First-principles data

H2O* on Al-terminated D0₂₃ (tI16) ZrAl3(110) by detailed balance with unit sticking on RPBE//rev-vdW-DF2 (remark: the same calculation in rev-vdW-DF2 missed its lab check on binding energies) → log10(k_des/s⁻¹) at 200 °C 12.6, log10(k_des/s⁻¹) at 300 °C 13.0, log10(k_des/s⁻¹) at 400 °C 13.2
Ni(EtCp)2 adsorbed on Al-terminated NiAl(100) by detailed balance with unit sticking on r2SCAN+rVV10//rev-vdW-DF2 (remark: the same calculation in rev-vdW-DF2 missed its lab check on binding energies) → log10(k_des/s⁻¹) at 200 °C -2.5, log10(k_des/s⁻¹) at 300 °C 1.5, log10(k_des/s⁻¹) at 400 °C 4.2
cyclo[CH2CH2CH2CH2CH2] adsorbed on Rh(100) by detailed balance with unit sticking on rev-vdW-DF2 (remark: this method missed its lab check on binding energies) → log10(k_des/s⁻¹) at 200 °C 9.0, log10(k_des/s⁻¹) at 300 °C 10.2, log10(k_des/s⁻¹) at 400 °C 11.1
cyclo[CH2CH2CH2CH2CH2CH2CH2CH2]/θ-CuAl2(101), Al/Cu termination by detailed balance with unit sticking on rev-vdW-DF2 (remark: this method missed its lab check on binding energies) → log10(k_des/s⁻¹) at 200 °C 11.4, log10(k_des/s⁻¹) at 300 °C 12.2, log10(k_des/s⁻¹) at 400 °C 12.7